Computed values

Q: What does PBE give for YInGaN3 (C2/m) (remark: doubtful)?
A: The harmonic mean of the directional hole effective masses is 0.668 m₀.

Q: What does PBE give for In3Ga5N8 (P3m1) (remark: doubtful: the gap is so narrow that the bands may be inverted)?
A: The harmonic mean of the directional hole effective masses is 0.241 m₀.

Task: estimate the PBE+rVV10L result for ordered Sn0.75Ge0.25O2 (C2/m).
Answer: harmonic mean of the directional hole effective masses 1.492 m₀

Q: What does PBE give for ordered MgSn0.5Ge0.5N2 (Pc) ((100) in-plane biaxial strain of +0.75%)?
A: The harmonic mean of the directional hole effective masses is 0.520 m₀, the E_strained − E_unstrained is 1.176 meV/atom and the average of the two in-plane principal stresses (tension taken as positive) is 2.018 GPa.